DFT results

compound & symmetry & method & result & lab value \\
\hline
Rh3Pd2In6 & P4/mmm & PBE & E$_f$ -0.40 eV per atom & - \\
Y2ScIn3 & P4/mmm & PBE & E$_f$ -0.48 eV per atom & - \\
ordered Na$_{0.5}$Li$_{0.5}$Cl & P-4n2 & r2SCAN+rVV10 & magnetic moment per atom 0.00 μ_B/atom & - \\
KSnF$_4$ & P4/mmm & PBE & crystallographic density D$_x$ 4.07 g/cm^3; formation energy ΔE$_{cp}$ relative to the most competing phases 201 meV/atom; E$_{coh}$ 3.87 eV per atom; N(E$_F$) 0.22 per eV per atom & - \\
SrY$_2$Al$_2$O$_7$ & I4/mmm & r2SCAN & magnetic moment per atom 0.00 μ_B/atom & - \\
Sr$_2$LuTaO$_6$ & P2$_1$/c & r2SCAN & crystallographic density D$_x$ 7.56 g/cm^3; formation energy ΔE$_{cp}$ relative to the most competing phases -59 meV/atom; E$_{coh}$ 6.77 eV per atom & - \\
FeVO$_4$-II & - & r2SCAN+U & crystallographic density D$_x$ 3.96 g/cm^3; formation energy ΔE$_{cp}$ relative to the most competing phases -25 meV/atom & FeVO4 (P-1): density = 3650 kg/m³ \\
MnFeNi$_2$Sb$_2$ & P-4m2 & r2SCAN+rVV10 & volume per atom 16.7 Å³ per atom & - \\